Calculated properties

Within r2SCAN with HSE06 band edges, Vac_Sb in Ba2LaSbO6 [No. 148] (remark: further charges may be stable) is found to have a ZPL position for electron capture by a center of charge -1 of 3.25 eV, a Franck–Condon relaxation energy on electron trapping by the -1 charge state of 3.36 eV, a ⟨ħω⟩ (e⁻ capture, initial q = -1) of 32 meV and a classical electron capture barrier ΔEb (initial charge -1) of 0.00 eV.